Simulation summary

At the PBEsol level, a Bi-for-Si substitution (Bi_Si) in Pt3 Si1 (C2/m) (1/8 substitution) shows a substitution energy of 3.2 eV.
According to HSE06+D3(BJ), a Zr-for-Ti substitution (Zr_Ti) in Ge1 Se6 Ti1 (P1̄) (1/4 substitution) has a substitution energy of -0.7 eV.
At the r²SCAN level, P substituting for Se (site 3 of 4) in Cd2HgSe2Te (Cm) (1 in 12) shows a substitution energy of 1.9 eV.
At the MACE-MPA-0 (machine-learned potential) level, an In-for-Ti substitution (In_Ti) in NiAs-type TiSe (1/18 substitution) shows a substitution energy of 2.8 eV.
At the PBEsol level, a Se-for-Sb substitution (Se_Sb) in Li1 Mn1 Sb1 (P4/nmm) (1/8 substitution) shows a substitution energy of -0.8 eV.
At the PBEsol level, a Br-for-Te substitution (Br_Te) (site 1 of 2) in ordered PbS₀.₂Se₀.₄Te₀.₄ (Fmm2) (1/6 substitution) (remark: doubtful) shows a substitution energy of -0.5 eV.
According to r²SCAN, Cd substituting for Ga in AgZn2GaSe4 (Pm) (1 in 4) has a substitution energy of 0.1 eV.
According to r²SCAN, Hg substituting for In in ZnInAlTe4 (I-4) (1 in 5) has a substitution energy of 1.5 eV.
According to r²SCAN, Ba substituting for Sr in Sr2Ag4ZnSn3 (C222) (1 in 6) has a substitution energy of -0.1 eV.
According to r²SCAN, a Sb-for-Ag substitution (Sb_Ag) in Ag3 Pt1 (Pm3̄m) (1/24 substitution) has a substitution energy of -0.6 eV.
At the SevenNet-l3i5 (machine-learned potential) level, a Cu-for-Mn substitution (Cu_Mn) in Mn1 Sc2 Si2 Ti1 (P4̄m2) (1/4 substitution) shows a substitution energy of 0.2 eV.
According to SCAN, an As-for-Se substitution (As_Se) in ordered PbSe₀.₅Te₀.₅ (R3m) (1/7 substitution) (remark: doubtful: it includes the strain energy of another functional's geometry) has a substitution energy of 1.7 eV.